First-principles data

Formula, System, Functional, Remark, Result
"Ta(NMe2)5 adsorbed on hydroxylated monoclinic ZrO2(-111), with 4.5 bridging OH per nm²", "coverage 0.75 per nm², intact", rev-vdW-DF2//r2SCAN+rVV10, "not checked against measurements; at best metastable, as a reacted form is lower in r2SCAN+rVV10; a bond of the surface opens", adsorption energy E_ads (negative = exothermic) -1.16 eV
O vacancy in the near-interface region of SiO2 on polar-face GaN, "1.8 Å into the amorphous SiO2 from interface 2, the N face, (000-1), of GaN against SiO2, at a site bonded to 1 Ga + 1 Si", TASK, one site in one model; a metastable level in HSE06; the defect moves or rebonds away from this site; not converged with the cell's size; the same calculation in HSE06 missed its lab check, "trap energy E_T − E_V for the +2/+1 transition, with respect to the GaN valence band 2.39 eV; trap energy E_T − E_V for the +1/0 transition, with respect to the GaN valence band 0.92 eV"